DFT results

r²SCAN run on MnRh0.5Ir0.5 (Pm-3m, #221), random-alloy phase finished: average volume per atom = 13.9 Å3/atom